Computed values

With B2GP-PLYP-D3(BJ)//ωB97X-D3(BJ), we obtain for electron-induced heterolytic cleavage of gas-phase Ge(NH2) into the Ge cation and the NH2 anion (remark: not checked against measurements) a reaction threshold energy from thermochemistry at 0 K of 10.71 eV.